compound	space group	case	theory	remark	result
alpha-Al2O3	-	C_O defect, charge +1, spin 1/2, about C1 symmetry, nucleus: O with 4 Al at 1.84 to 2.17 Å, 2.51 Å from the atom with the most spin	r2SCAN on HSE06 geometries	this charge is never the stable one; in a test radical the isotropic part was over 25% off the all-electron value	¹⁷O hyperfine coupling (Axx + Ayy + Azz)/3 -33.7 MHz; A_dip(¹⁷O) (A∥ = A_iso + 2A_dip) -10.0 MHz
monoclinic HfO2	P21/c	interstitial Mo, charge +1, spin 1/2, about C1 symmetry, nucleus: O with 3 Hf at 2.03 to 2.12 Å, 2.93 Å from the atom with the most spin	PBEsol on HSE06 geometries	-	¹⁷O hyperfine coupling (Axx + Ayy + Azz)/3 -17.2 MHz; A_dip(¹⁷O) (A∥ = A_iso + 2A_dip) -3.99 MHz; eQV_zz/h at the ¹⁷O nucleus 0.76 MHz; Voronoi atomic spin population ρ 0.036 electrons
monoclinic InGaZnO4	P2/m	Au_Ga defect, Ga and Zn ordered in rows, charge +1, spin 1/2, about Cs symmetry, nucleus: O with 2 Ga at 1.90 Å and 1 Zn at 2.02 Å, 2.64 Å from the atom with the most spin, mean of 2 alike	r2SCAN on HSE06 geometries	in a test radical the isotropic part was over 25% off the all-electron value	¹⁷O hyperfine coupling (Axx + Ayy + Azz)/3 -3.05 MHz; A_dip(¹⁷O) (A∥ = A_iso + 2A_dip) -4.45 MHz
low quartz (SiO2)	-	P_Si-As_Si, charge +1, spin 1/2, about C1 symmetry, nucleus: O with 1 P at 1.53 Å and 1 Si at 1.66 Å, 4.32 Å from the atom with the most spin	DD-PBE0 on HSE06 geometries	this charge is never the stable one	¹⁷O hyperfine coupling (Axx + Ayy + Azz)/3 -8.34 MHz; A_dip(¹⁷O) (A∥ = A_iso + 2A_dip) -3.06 MHz; eQV_zz/h at the ¹⁷O nucleus -7.31 MHz; Voronoi atomic spin population ρ 0.016 electrons
monoclinic HfZrO4	Pc	N_O defect, polar orthorhombic phase, Hf and Zr in alternate (001) planes, charge +2, spin 1/2, on the O site with 2 Hf and 1 Zr at a mean 2.11 Å, about C1 symmetry, nucleus: O with 2 Hf at 2.12 to 2.28 Å and 2 Zr at 2.16 to 2.20 Å, 2.52 Å from the atom with the most spin	DD-PBE0 on HSE06 geometries	-	¹⁷O hyperfine coupling (Axx + Ayy + Azz)/3 -5.28 MHz; A_dip(¹⁷O) (A∥ = A_iso + 2A_dip) -2.54 MHz; eQV_zz/h at the ¹⁷O nucleus -1.50 MHz; Voronoi atomic spin population ρ 0.013 electrons
monoclinic ZrO2	P21/c	Cu_Zr defect, charge -2, spin 1/2, about C1 symmetry, nucleus: O with 4 Zr at 2.14 to 2.26 Å, 4.41 Å from the atom with the most spin	HSE06 hybrid DFT	-	¹⁷O hyperfine coupling (Axx + Ayy + Azz)/3 -1.87 MHz; A_dip(¹⁷O) (A∥ = A_iso + 2A_dip) -0.80 MHz; eQV_zz/h at the ¹⁷O nucleus -0.81 MHz; η_EFG 0.76; Voronoi atomic spin population ρ 0.004 electrons; p contribution to the site's PAW-sphere spin magnetisation 0.003 electrons
cubic MgO	Fm-3m	C_O defect, charge +3, spin 1/2, about Cs symmetry, nucleus: O with 1 C at 1.43 Å and 5 Mg at 2.11 to 2.41 Å, 1.43 Å from the atom with the most spin, mean of 2 alike	PBEsol on HSE06 geometries	this charge is never the stable one	¹⁷O hyperfine coupling (Axx + Ayy + Azz)/3 -6.27 MHz; A_dip(¹⁷O) (A∥ = A_iso + 2A_dip) -17.7 MHz; eQV_zz/h at the ¹⁷O nucleus -7.75 MHz; Voronoi atomic spin population ρ 0.104 electrons